Q: What does HSE06@PBE give for orthorhombic Ge1 Si5(010) surface in Imm2 (film thickness: 17.4 Å, termination: H)?
A: The calculated electronic band gap is 1.41 eV.

Q: What does optB86b-vdW give for monoclinic C3 Si4 Sn1 in Pm (remark: doubtful: it includes the strain energy of another functional's geometry)?
A: The E_form is 0.54 eV/atom.

Task: estimate the EAM (force field) result for tetragonal Mo1 W2(001) surface in I4/mmm (9.4-Å-thick slab).
Answer: surface energy γ 3.21 J/m2

Q: What does r²SCAN give for MgZnGe2O6 in R3?
A: The length of lattice vector a is 4.953 Å and the length of lattice vector c is 13.82 Å.

Q: What does GGA-PBE give for Cd substituting for In in InGaAlP3 in P3m1 (1 in 4)?
A: The length of lattice vector a is 3.969 Å, the length of lattice vector c is 9.908 Å, the mean dopant-site bond length (CN = 4) is 2.532 Å and the relative variation of the volume per atom is -0.478 %.

Q: What does GGA-PBEsol give for Ta substituting for Mo in MoO3 in Pm-3m (1 in 8)?
A: The substitution energy is -1.64 eV.

Task: estimate the GGA-PBEsol result for orthorhombic O8 Ru3 Ti1 in Cmmm.
Answer: length of lattice vector a 6.541 Å, lattice constant b 6.556 Å and length of lattice vector c 5.812 Å

Task: estimate the GGA-PBE result for trigonal Cu1 Pt1 Sn2(10-10) surface in P-3m1 (10.6-Å-thick slab).
Answer: workfunction 4.39 eV

Q: What does GGA-PBE give for cubic Cu1 Ru3(111) surface in Pm-3m (4.3-Å-thick slab)?
A: The net magnetic moment μ is 0.30 μB per atom.

Q: What does LDA give for the (110) surface of AgCuAl2 in P4mm (7.9 Å film)?
A: The workfunction is 4.59 eV.

Task: estimate the SevenNet-0+D3(BJ) (machine-learned potential) result for monoclinic Al1 In1 O3(100) surface in C2/m (12.6-Å-thick slab).
Answer: surface energy γ 0.65 J/m2

Task: estimate the LDA result for a two-dimensional crystal of orthorhombic ordered Zr0.75Ti0.25Se2 in Pmm2 (1L) (remark: doubtful).
Answer: electron affinity (EA) 5.43 eV